Simulation summary

Crystal, System, Functional, Remark, Result
"indium zinc oxide (amorphous, 5 In per 1 Zn)", "O atom (neighbours Zn at 1.95 Å (which has 4 O), In at 2.06 Å (5 O), In at 2.13 Å (6 O)), sample 2, generated by quenching, no defect introduced, smeared by 1 eV, energy axis anchored to the peak position measured for ZnO", LAK with a full core hole on r2SCAN geometries, such values missed their lab check; a learned potential made the glass, oxygen K-edge photoabsorption onset (defined by σ reaching 0.25 Mb) 531.00 eV; center of mass of the O K-edge XAS spectrum between 528 and 548 eV 538.49 eV; O K-edge XAS peak position (1st of 3 peaks) 532.4 eV; photon energy of O K-edge absorption peak 2 of 3 534.5 eV; position of the 3rd of 3 oxygen K-edge X-ray absorption peaks 538.1 eV
amorphous InGaZnO4 (cooled at 270 K/ps), "mean spectrum of 64 random O atoms, defect-free, 1 eV broadening, energy scale calibrated to ZnO's measured peak", LAK with a full core hole on r2SCAN geometries, such values missed their lab check; a learned potential made the glass, oxygen K-edge photoabsorption onset (defined by σ reaching 0.25 Mb) 531.85 eV; center of mass of the O K-edge XAS spectrum between 528 and 548 eV 538.46 eV; O K-edge absorption peak energy (single peak) 534.3 eV
amorphous 2:1:3 indium-gallium-zinc oxide, "O atom (neighbours Ga at 1.87 Å (which has 4 O), In at 2.22 Å (5 O), In at 2.22 Å (5 O), In at 2.23 Å (6 O)), sample 3, generated by quenching, no defect introduced, smeared by 1 eV, energy axis anchored to the peak position measured for ZnO", r2SCAN with half a core hole, such values missed their lab check; a learned potential made the glass, oxygen K-edge photoabsorption onset (defined by σ reaching 0.25 Mb) 531.51 eV; center of mass of the O K-edge XAS spectrum between 528 and 548 eV 538.69 eV; O K-edge XAS peak position (1st of 4 peaks) 534.1 eV; photon energy of O K-edge absorption peak 2 of 4 536.4 eV; position of the 3rd of 4 oxygen K-edge X-ray absorption peaks 538.9 eV; O K-edge XAS peak position (4th of 4 peaks) 544.1 eV
"indium gallium oxide (amorphous, 1 In per 1 Ga)", "O atom (neighbours Ga at 1.99 Å (which has 5 O), In at 2.15 Å (5 O), In at 2.18 Å (6 O), In at 2.45 Å (5 O); 2.8 Å from the defect) at an O vacancy (charge +2; the missing O was bonded to 3 In; nearest metals In at 2.7 Å, In at 2.7 Å, Ga at 2.8 Å, In at 2.9 Å and In at 3.2 Å), 1 eV line broadening, absolute energy scale set by the measured peak of ZnO", LAK with a full core hole on r2SCAN geometries, such values missed their lab check; a learned potential made the glass, oxygen K-edge photoabsorption onset (defined by σ reaching 0.25 Mb) 531.53 eV; center of mass of the O K-edge XAS spectrum between 528 and 548 eV 538.40 eV; O K-edge XAS peak position (1st of 3 peaks) 533.5 eV; photon energy of O K-edge absorption peak 2 of 3 538.7 eV; position of the 3rd of 3 oxygen K-edge X-ray absorption peaks 541.8 eV
amorphous In-Ga-Zn oxide (In:Ga:Zn = 2:3:1), "O atom (neighbours Ga at 1.84 Å (which has 4 O), In at 2.20 Å (6 O), In at 2.21 Å (5 O)), defect-free, quenched sample 6, 1 eV broadening, energy scale calibrated to ZnO's measured peak", r2SCAN with half a core hole, such values missed their lab check; a learned potential made the glass, oxygen K-edge photoabsorption onset (defined by σ reaching 0.25 Mb) 531.75 eV; center of mass of the O K-edge XAS spectrum between 528 and 548 eV 538.37 eV; O K-edge XAS peak position (1st of 5 peaks) 533.6 eV; photon energy of O K-edge absorption peak 2 of 5 536.8 eV; position of the 3rd of 5 oxygen K-edge X-ray absorption peaks 539.5 eV; O K-edge XAS peak position (4th of 5 peaks) 542.5 eV
"indium zinc oxide (amorphous, 1 In per 2 Zn)", "O atom (neighbours Zn at 1.98 Å (which has 4 O), Zn at 1.99 Å (4 O), Zn at 2.00 Å (4 O), In at 2.08 Å (5 O); 2.38 Å from the defect) at an O vacancy (charge +2; the missing O was bonded to 2 In and 2 Zn; nearest metals In at 2.4 Å, Zn at 2.5 Å, Zn at 2.7 Å, In at 2.8 Å and Zn at 2.9 Å), 1 eV line broadening, absolute energy scale set by the measured peak of ZnO", LAK with a full core hole on r2SCAN geometries, such values missed their lab check; a learned potential made the glass; includes a lasting rearrangement of the glass, oxygen K-edge photoabsorption onset (defined by σ reaching 0.25 Mb) 531.48 eV; center of mass of the O K-edge XAS spectrum between 528 and 548 eV 538.83 eV; O K-edge XAS peak position (1st of 5 peaks) 534.1 eV; photon energy of O K-edge absorption peak 2 of 5 535.9 eV; position of the 3rd of 5 oxygen K-edge X-ray absorption peaks 537.7 eV; O K-edge XAS peak position (4th of 5 peaks) 543.9 eV
amorphous 4:1:1 indium-gallium-zinc oxide, "O atom (neighbours In at 2.13 Å (which has 6 O), In at 2.14 Å (6 O), In at 2.21 Å (6 O)), sample 1, generated by quenching, no defect introduced, smeared by 1 eV, energy axis anchored to the peak position measured for ZnO", r2SCAN with a full core hole, such values missed their lab check; a learned potential made the glass, oxygen K-edge photoabsorption onset (defined by σ reaching 0.25 Mb) 531.17 eV; center of mass of the O K-edge XAS spectrum between 528 and 548 eV 537.77 eV; O K-edge XAS peak position (1st of 2 peaks) 533.1 eV; photon energy of O K-edge absorption peak 2 of 2 536.7 eV
"indium zinc oxide (amorphous, 2 In per 1 Zn)", "O atom (neighbours Zn at 1.97 Å (which has 4 O), In at 2.11 Å (4 O), In at 2.17 Å (6 O); 2.33 Å from the defect) at an O vacancy (charge +2; the missing O was bonded to 3 In and 1 Zn; nearest metals In at 2.1 Å, In at 2.2 Å, Zn at 2.3 Å, In at 2.7 Å and Zn at 3.2 Å), 1 eV line broadening, absolute energy scale set by the measured peak of ZnO", r2SCAN with half a core hole, such values missed their lab check; a learned potential made the glass; includes a lasting rearrangement of the glass, oxygen K-edge photoabsorption onset (defined by σ reaching 0.25 Mb) 530.75 eV; center of mass of the O K-edge XAS spectrum between 528 and 548 eV 537.98 eV; O K-edge XAS peak position (1st of 4 peaks) 533.0 eV; photon energy of O K-edge absorption peak 2 of 4 537.5 eV; position of the 3rd of 4 oxygen K-edge X-ray absorption peaks 540.2 eV; O K-edge XAS peak position (4th of 4 peaks) 544.0 eV
amorphous In-Ga-Zn oxide (In:Ga:Zn = 5:1:3), "O atom (neighbours Ga at 1.85 Å (which has 4 O), Zn at 2.04 Å (4 O), In at 2.11 Å (5 O), Zn at 2.26 Å (4 O); 3.52 Å from the defect) at an O vacancy (charge +2; the missing O was bonded to 1 In, 1 Ga and 1 Zn; nearest metals Ga at 1.8 Å, Zn at 2.1 Å, In at 2.4 Å, Zn at 3.3 Å and In at 3.4 Å), 1 eV broadening, energy scale calibrated to ZnO's measured peak", r2SCAN with half a core hole, such values missed their lab check; a learned potential made the glass, oxygen K-edge photoabsorption onset (defined by σ reaching 0.25 Mb) 532.03 eV; center of mass of the O K-edge XAS spectrum between 528 and 548 eV 538.73 eV; O K-edge XAS peak position (1st of 3 peaks) 537.6 eV; photon energy of O K-edge absorption peak 2 of 3 541.7 eV; position of the 3rd of 3 oxygen K-edge X-ray absorption peaks 543.6 eV
"gallium zinc oxide (amorphous, 1 Ga per 5 Zn)", "O atom (neighbours Ga at 1.79 Å (which has 4 O), Zn at 1.92 Å (4 O), Zn at 1.93 Å (4 O)), sample 2, generated by quenching, no defect introduced, smeared by 1 eV, energy axis anchored to the peak position measured for ZnO", r2SCAN with half a core hole, such values missed their lab check; a learned potential made the glass, oxygen K-edge photoabsorption onset (defined by σ reaching 0.25 Mb) 532.09 eV; center of mass of the O K-edge XAS spectrum between 528 and 548 eV 539.00 eV; O K-edge XAS peak position (1st of 2 peaks) 536.7 eV; photon energy of O K-edge absorption peak 2 of 2 543.5 eV
amorphous 2:1:2 indium-gallium-zinc oxide, "O atom (of a hydroxyl; neighbours Zn at 1.96 Å (which has 4 O), Zn at 2.01 Å (4 O), In at 2.28 Å (6 O); H at 0.981 Å; 0.98 Å from the defect) at interstitial H (charge +1; as a hydroxyl; nearest metals Zn at 2.5 Å, Zn at 2.5 Å, Ga at 2.5 Å, In at 2.7 Å and In at 3.2 Å), 1 eV line broadening, absolute energy scale set by the measured peak of ZnO", r2SCAN with half a core hole, such values missed their lab check; a learned potential made the glass, oxygen K-edge photoabsorption onset (defined by σ reaching 0.25 Mb) 534.17 eV; center of mass of the O K-edge XAS spectrum between 528 and 548 eV 540.16 eV; O K-edge absorption peak energy (single peak) 540.0 eV
"gallium zinc oxide (amorphous, 1 Ga per 2 Zn)", "O atom (of a hydroxyl; neighbours Zn at 1.87 Å (which has 4 O), Zn at 1.93 Å (4 O); H at 0.972 Å; 0.97 Å from the defect) at interstitial H (charge +1; as a hydroxyl; nearest metals Zn at 2.4 Å, Zn at 2.5 Å, Ga at 2.6 Å, Zn at 2.7 Å and Ga at 3.4 Å), 1 eV line broadening, absolute energy scale set by the measured peak of ZnO", r2SCAN with half a core hole, such values missed their lab check; a learned potential made the glass; includes a lasting rearrangement of the glass, oxygen K-edge photoabsorption onset (defined by σ reaching 0.25 Mb) 533.93 eV; center of mass of the O K-edge XAS spectrum between 528 and 548 eV 540.40 eV; O K-edge absorption peak energy (single peak) 539.8 eV